First-principles data

We ran r2SCAN+SOC on S_{Te} (site 4 of 5) in Ti3Te5 (space group P-1, #2) (1-in-20 replacement) and found that its density of states within about 0.4 eV of the Fermi level is 0.679 states/eV per atom.